According to HSE06@PBE, a two-dimensional structure of ordered GaSe0.5S0.5 (space group P3m1) (layer number N = 1) (remark: doubtful) has an E_vac − E_CBM of 3.55 eV.
At the PBEsol level, the (11-20) surface of FeNiTe2 (space group P-3m1) (3.9 Å film) (remark: doubtful) shows a surface energy σ of 0.41 J m⁻².
At the PBE level, a neutral vacant Ca site (Va_Ca) in infinite-layer CaCuO2 (32-site supercell) shows a density of states within about 0.4 eV of the Fermi energy of 0.329 states/eV per atom.
At the LAK level, RbO (space group Immm) (remark: doubtful: it includes the strain energy of another functional's geometry) shows a formation energy from the elements of -1.23 eV/atom. Experimentally, it has a formation enthalpy of -472 kJ/mol for Rb2O2 (298 K).
At the LDA (VWN) level, a substitutional Pt impurity at the Ni site (Pt_Ni) in AlCuNi (space group P3m1) (substitution level 1/9) shows a density of states within about 0.4 eV of the Fermi energy of 0.579 states/eV per atom.
According to PBEsol, wurtzite SiGe (space group P63mc) has an elastic tensor component C44 of 45.14 GPa, a Poisson's ratio from the Hill-averaged bulk and shear moduli of 0.215, a speed of sound (longitudinal, polycrystalline) of 6.315 km s⁻¹, an isotropic aggregate VS of 3.803 km s⁻¹ and a θD from elastic constants of 452.2 K.
According to LDA, the (010) facet of N2OSiTi (space group Cc) (d_slab = 5.8 Å) has an ionization energy of 5.56 eV.
According to revPBE, GaO8ScTa2 (space group Cm) has a formation energy from the elements of -2.67 eV/atom.
At the PBE level, a two-dimensional structure of PbTe3Ti (space group R3m) (layer number N = 1) (remark: doubtful: it includes the strain energy of another functional's geometry) shows a formation energy from the elements of -0.56 eV/atom.
At the r²SCAN level, AgAu2HfZr5 (space group Fmm2) shows a density of states within about 0.2 eV of the Fermi energy of 0.475 states/eV per atom.
According to RPBE+U, the (10-10) facet of SSe2Zn3 (space group P6_3mc) (d_slab = 3.4 Å) has a calculated lowest direct band-gap energy E_dir of 2.640 eV.
At the PBEsol level, the (0001) facet of beta-N4Sn3 (d_slab = 6.9 Å) shows a mean distance to the closest neighbouring atom of 2.062 angstrom, a z_max − z_min of the slab's atomic positions of 7.339 angstrom and a shortest interatomic contact of 2.046 angstrom.